First-principles data

We ran PET-OMat-S (machine-learned potential) on the point defect Sb$_{P}$ in CuPS$_{3}$ (P4$_{2}$/mnm) (sublattice concentration 1/8) and found that its substitution energy E$_{sub}$ is 0.9 eV.
We ran DFT-PBEsol on N substituting for O in CsK4CuO2Se (P4/mmm) (1 in 8) and found that its substitution energy E$_{sub}$ is 4.4 eV.
We ran DFT-r2SCAN on the point defect Br$_{S}$ (next to 3 Mo) in Mo$_{3}$WS$_{4}$Te$_{4}$ (P$\bar{6}$m2) (sublattice concentration 1/16) (remark: doubtful: it includes the strain energy of another functional's geometry) and found that its substitution energy E$_{sub}$ is 1.1 eV.
When the point defect Cl$_{S}$ (next to 4 Cd) in Cd$_{4}$MgS$_{2}$Se$_{3}$ (Cm) (sublattice concentration 1/6) is calculated with DFT-HSE06 (remark: doubtful), the substitution energy E$_{sub}$ is 0.8 eV.